First-principles data

[r2SCANh] Hg4Au3AgS4 (#2): calculated energy gap = 1.15 eV
[HSE06 hybrid DFT] Ag6TeO6 (R-3), neutral Ag vacancy, 26-atom cell (remark: doubtful: the moment doesn't fit the electron count, so bands are partly filled on this k-mesh): calculated largest energy gap near the Fermi level = 1.069 eV, calculated energy gap between occupied and unoccupied states = 0.000 eV, total magnetic moment per cell = 0.510 μ_B, largest on-site spin moment = 0.085 μ_B
[HISS] K5H4F (Immm), (100) surface, 5.9 Å film: ionization potential = 4.39 eV
[SevenNet-0+D3(BJ) (machine-learned potential)] ZnCd6S7 (#22), Cd-site Hg (site 1 of 3), 1 in 12: energy of substitution = 0.99 eV